Calculated properties

At the HSE12 level, tetragonal Al2S4Sr (I422) shows a volume of 23.5 Å³/atom. According to r2SCAN meta-GGA, triclinic ordered FeSi4As1.5P2.5 (P1) has a volume of 16.6 Å³/atom. According to GGA-PBEsol, Y2CoMnO6 (P21/c) has a volume of 10.6 Å³/atom. According to r2SCAN meta-GGA, rhombohedral Li5NaO6 (R32) has a volume of 9.0 Å³/atom. According to SOGGA11, hexagonal HfMn5O6 (P-6) (remark: not the ground state) has a volume of 12.3 Å³/atom. According to r²SCAN+rVV10, monoclinic MnNb2S6 (C2/m) (remark: not the ground state) has a volume of 19.5 Å³/atom. According to GGA-PBEsol, orthorhombic CoIrZr (Imma) has a volume of 14.8 Å³/atom. According to GGA-PBEsol, ScPdCu (Cmcm) has a volume of 15.9 Å³/atom. At the HSE06 hybrid DFT level, TaAsSe (Immm) shows a volume of 18.6 Å³/atom. At the GGA-PBEsol level, monoclinic ordered K0.4Li0.6Br (C2/m) shows a volume of 26.4 Å³/atom. At the CHGNet 0.3.0 (machine-learned potential) level, rhombohedral Se2SmTl (R-3m) shows a volume of 31.3 Å³/atom. According to HSE06 hybrid DFT, Sr2AsCl (R-3m) has a volume of 31.6 Å³/atom. At the HSE06 hybrid DFT level, tetragonal CdKO2Rb (I4mm) shows a volume of 23.6 Å³/atom. At the r2SCAN meta-GGA level, Co2Pd3Ni4 (C2/m) shows a volume of 12.2 Å³/atom. According to HSE06 hybrid DFT, orthorhombic MgMnSTe (Pmc21) has a volume of 27.4 Å³/atom. According to r2SCAN meta-GGA, tetragonal ordered Hf1.5Zr0.5TiNi (I4mm) has a volume of 17.7 Å³/atom. At the HSE06 hybrid DFT level, orthorhombic ordered Mg0.4Zn0.6S0.2Se0.8 (Imm2) shows a volume of 23.7 Å³/atom. According to r2SCAN meta-GGA, orthorhombic ordered PbSnS1.5Te0.5 (Pmm2) has a volume of 28.1 Å³/atom. According to GGA-PBEsol, CdSnSb2 (I-42d) has a volume of 34.3 Å³/atom. According to r²SCAN+D3(BJ), Mg2AlGaS5 (C2/m) has a volume of 19.7 Å³/atom. At the PET-OMAD-S (machine-learned potential) level, monoclinic LaLuO12W3 (Cc) shows a volume of 14.4 Å³/atom. At the PET-MAD-S 1.6 (machine-learned potential) level, orthorhombic Nb3Ta4W3 (Amm2) shows a volume of 17.4 Å³/atom. At the GGA-PBEsol level, La4PdSeS2 (P2/m) shows a volume of 25.8 Å³/atom. According to MACE-MPA-0 (machine-learned potential), monoclinic AgCu2InO8P2 (C2/m) has a volume of 13.0 Å³/atom.